Computed values

Ti transport along the coincidence interface of Mo(110) with TaN(0001) of WC type, Ta-terminated, matched at 15:14 surface cells, rotated by 0.4°, TaN strained by 1.4% and -0.7%; RPBE (remark: the same calculation in r2SCAN missed its lab check; an idealized interface); E$_{m}$ of the substitutional Ti–Mo vacancy pair along [$\bar{1}$11]: 1.73 eV; E$_{m}$ of the substitutional Ti–Mo vacancy pair along [1$\bar{1}$2]: 1.38 eV